Computed values

Formula, Space group, Case, Functional, Quadrupole splitting (Ir) [mm/s], Field gradient Vzz (Ir) [×10²¹ V/m²], Field gradient's asymmetry (Ir)
Ga₂AuIr₂, P4/mbm, Mössbauer signal from 193Ir nuclei, r2SCAN, -1.83, -10.8, 0.79